Simulation summary

tetragonal BiMg2Se3F (space group P4/mmm) by r2SCAN+rVV10 -> calculated density 5.33 g/cm^3, energy relative to competing phases 176 meV atom⁻¹, atomization energy per atom 3.61 eV atom⁻¹